| formula | symmetry | method | mean free path of electrons at 300 K in r2SCAN, with any correction for spin-orbit coupling [nm] | phonon-limited resistivity at 300 K in r2SCAN, with any correction for spin-orbit coupling [μΩ cm] |
|---|---|---|---|---|
| alpha-zirconium monosilicide | - | phonons alone in r²SCAN, at 300 K | 17.1 | 19.72 |
| YNbB₄ | Pmmm | phonons alone in r²SCAN, at 300 K | 19.1 | 14.70 |
| 211 MAX phase Nb₂AlC | - | phonons alone in r²SCAN, at 300 K | 8.8 | 16.22 |
| Zr₃Zn₃N | Fd3̄m | phonons alone in r²SCAN, at 300 K | 3.0 | 127.89 |